Simulation summary

compound; space group; system; method; remark; result
otherwise hydrogen-covered silicon (110) face; -; band of the scissor of BH2 bonded to Si (one mode per cell) at the reacting site after the step BH3(g) → BH2* + H* (at two bonded surface atoms (bare Si and bare Si)), slab model with a cell area of 1.3 nm²; r2SCAN+rVV10; the product may have lower forms; "harmonic vibrational frequency 1128 cm⁻¹; harmonic wavenumber with deuterium substituted for hydrogen 863 cm⁻¹"
hydroxylated α-cristobalite SiO₂(101) (single silanols, 4.9 OH/nm²); -; "band of the C-C stretch of CH bonded to two C (mixed with the bend of CH bonded to two C; the highest in wavenumber of 4 such; 2 modes per cell) at the reacting site after the step O-H* + SiPh(OMe)3 → O-SiPh(OMe)2* + MeOH, slab model with a cell area of 1.6 nm²"; DFT-PBEsol; "such values missed their lab check in r2SCAN+rVV10; the product may have lower forms"; intensity-weighted centroid of the harmonic frequencies 1597 cm⁻¹
β-Si₃N₄(0001) surface terminated with 6.0 NH₂ and 6.0 NH per nm²; -; band of the N-H stretch of weakly hydrogen-bonded NH bonded to Hf and Si (one mode per cell) at the reacting site after the step N-H* + Hf(NMe2)4 → N-Hf(NMe2)3* + HNMe2, slab model with a cell area of 1.5 nm²; rev-vdW-DF2; "such values missed their lab check in r2SCAN+rVV10; the product may have lower forms"; harmonic vibrational frequency 3415 cm⁻¹
monoclinic HfO2; P21/c; Ba on Hf's site next to Si on Hf's site, charge -2, C1 symmetry, local vibrational mode: the 2nd highest of 2, mainly a stretch of O-Si; HSE06 at r2SCAN's lattice; its lab check passed, but had no case like this; harmonic frequency 880 cm⁻¹